* LaRhNiSnSb in P4/nmm: v2-sregTM DOS near EF (about ±0.4 eV) 0.585 states/eV per atom
* Mg7Au in Fm-3m, Ca substituting for Mg (next to 12 Mg), 1 in 56: HSE06 (remark: doubtful) substitution energy E_sub 0.5 eV
* Al3Ga3S6TeSe2 in Cm: BEEF-vdW volume per atom 25 Å³/atom
* In₂Al₃P₂Sb₃ in Cm, neutral O in an interstitial position (Oᵢ), supercell size: 30 atoms: HSE06 theoretical largest energy gap near the Fermi level 0.526 eV, theoretical HOMO-LUMO gap 0.526 eV
* Mg₅Rh₆Si (010) in Cmmm, film 19.3 angstroms in thickness: PBEsol theoretical band-gap energy 0.0 eV
* HgTlCl (100) in P4/nmm, film 8.7 angstroms in thickness: r2SCAN+SOC electron affinity 3.8 eV
* Li₃NdBi₂ (101̄0) in P3̄m1, film 4.0 angstroms in thickness: PBEsol magnetization M 0.6 μ_B/atom
* indium disilicate in Fd3̄m, W substitutional on In (WIn), substituted fraction x = 1/8: r²SCAN (remark: doubtful: the moment doesn't fit the electron count, so bands are partly filled on this k-mesh) net magnetic moment of the simulation cell (spin only) 1.115 μ_B, highest spin moment of any atom 0.641 μ_B
* Pt₁₂HfIn₇ in P6̄m2, near pair: PBEsol DOS near EF (about ±0.4 eV) 0.261 states/eV per atom
* Ti₂SnN (112̄0) in R3m, film 6.1 angstroms in thickness: PBEsol E_surf 1.8 J m-2
* CaMgAuAl (110) in C2/m, film 8.1 angstroms in thickness: HSE06 (remark: doubtful: it includes the strain energy of another functional's geometry) E_surf 1.1 J m-2
* Ga₂SbBi in P4̄m2: mBEEF theoretical HOMO-LUMO gap 0.000 eV
* IrRhZnSn (110) in F4̄3m, film 4.4 angstroms in thickness: HSE06 (remark: doubtful: it includes the strain energy of another functional's geometry) E_surf 1.5 J m-2
* MgZrGa₆ in P4/mmm, neutral Mg-on-Ga antisite (MgGa) (site 1 of 2), 32-atom supercell, elemental reference states: LDA (remark: doubtful: it includes the strain energy of another functional's geometry) ΔEf 0.1 eV
* Cs₃Ag₂Cl₃Br₂ (100) in I4/mmm, film 7.7 angstroms in thickness: HSE06 theoretical minimum direct energy gap 4.012 eV
* Li₂MgIrO₄ in P2/m, neutral Mg vacancy defect (VMg), supercell size: 32 atoms: rMS-RPBEl DOS near EF (about ±0.4 eV) 0.289 states/eV per atom, spin polarization near the Fermi level -45.30 %, net magnetic moment of the simulation cell (spin only) 5.798 μ_B, highest spin moment of any atom 0.813 μ_B
* Mg4Ag3 in I4/mmm, (100) surface, 8.3 Å film: MS-PBEl (remark: doubtful: it includes the strain energy of another functional's geometry) E_surf 1.0 J m-2
* SrAuBi (112̄0) in P6₃mc, film 7.2 angstroms in thickness: HSE06 electron affinity 3.7 eV
* Zn2PBr in I-42d, neutral H interstitial, 32-atom cell: TM net magnetic moment of the simulation cell (spin only) 1 μ_B, highest spin moment of any atom 0.199 μ_B
* Pt₂CuAl₂ in P4/mbm, neutral Al vacancy defect (VAl), 30-atom supercell, elemental reference states: HSE06 (remark: doubtful: it includes the strain energy of another functional's geometry) ΔEf 2.6 eV
* MgMnAu₂ (110) in P4/mmm, film 11.3 angstroms in thickness: PBEsol nearest-neighbor distance averaged over all atoms 2.721 angstrom, height difference between the highest and lowest nuclei in the film 9.227 angstrom, min. internuclear distance 2.657 angstrom
* Co3Al2B2 in Cmmm, (100) surface, 5.8 Å film: BEEF-vdW (remark: doubtful: it includes the strain energy of another functional's geometry) E_surf 2.8 J m-2
* MgZn₂Se₂S in Cm: PBE0 theoretical band-gap energy 3.7 eV
* CuIn₅S₄Se₄ in P4̄2m, neutral Se vacancy defect (VSe), 28-atom supercell, elemental reference states: LDA (remark: doubtful: it includes the strain energy of another functional's geometry) ΔEf 2.1 eV